{"formula": "hexagonal MgRh6P4", "sg": "P-6m2", "case": "O on the P site (9-fold site), 1 of 12 replaced", "xc": "DFT-PBEsol", "a [angstrom]": 7.090, "c lattice constant [angstrom]": 3.397, "mean dopant–neighbour distance over the 9 closest atoms [angstrom]": 2.501, "relative change in volume per atom [%]": -0.774}
{"formula": "PdSn4", "sg": "Ccce", "case": "(110) surface, 8.6 Å film", "xc": "DFT (LDA)", "calculated electronic band gap [eV]": 0.00}
{"formula": "T′-Nd2CuO4", "sg": "I4/mmm", "xc": "DFT-HSE06", "calculated electronic band gap [eV]": 0.00}
{"formula": "ZnCdSi2O6", "sg": "Cm", "xc": "DFT-PBEsol", "volume [Å³/atom]": 9.6}